Simulation summary

SrS3, (100) slab, ~13 Å thick, outermost S replaced by O
functional: r2SCAN
remark: doubtful: the cells may differ in a second way, such as a distortion that only some of them made, so their differences needn't come from the stated change
ionization potential: 4.67 eV

AlAuS2 (space group P2/c, No. 13), (010) slab, d_slab = 7.1 Å
functional: mTASK
ionization potential: 5.30 eV

SnAlBaH, (11-20) slab, thickness ≈ 11 Å, indices referred to the ordered cell, F substituted for the outermost H
functional: r2SCAN
ionization potential: 3.95 eV

SnO2 (space group Pnma, No. 62), (001) slab, d_slab = 11.3 Å
functional: r2SCAN+D3(BJ)
ionization potential: 8.48 eV
measured: SnO2 (P42/mnm): ionisation energy 7.9 eV

CrLiRb2I6 (space group P-3m1, No. 164), (10-10) slab, d_slab = 6.8 Å
functional: PBEsol
ionization potential: 5.23 eV

TiCl2 (space group Fmm2, No. 42), freestanding sheet, 4 monolayers
functional: MS1
ionization potential: 4.18 eV

SiP, point defect Ge_Si in a sheet, 1 out of 32
functional: r2SCAN
ionization potential: 6.17 eV

Zr3S2Se4, sheet
functional: HSE06
ionization potential: 6.40 eV

Zn2SiF8 (space group C2/m, No. 12), (010) slab, d_slab = 9.7 Å
functional: mBEEF
ionization potential: 9.13 eV

In3Ga2P2As3 (space group Cm), (010) surface, 6.2 Å film
functional: PBEsol
ionization potential: 5.06 eV

ordered Cd0.5Zn0.5Te (space group Pmc21, No. 26), (110) slab, d_slab = 7.7 Å
functional: SOGGA
ionization potential: 5.17 eV

HfSnPtS6 (space group P312), sheet, 4 layers
functional: r2SCAN+rVV10
remark: doubtful: the cell may not be fully relaxed
ionization potential: 6.74 eV

BiSn3LiTe5 (space group R3m, No. 160), (11-20) slab, d_slab = 8.8 Å
functional: LAK
ionization potential: 4.59 eV

ordered AlAs0.5Sb0.5 (space group Pmc21, No. 26), (010) slab, d_slab = 7.2 Å
functional: r2SCAN+D3(BJ)
ionization potential: 4.99 eV

TiZnO3 (space group P-1, No. 2), (110) slab, d_slab = 11.7 Å
functional: TM
ionization potential: 6.09 eV

SnZnSeTe (space group P63mc), sheet, 2 layers
functional: rVV10
remark: doubtful
ionization potential: 6.02 eV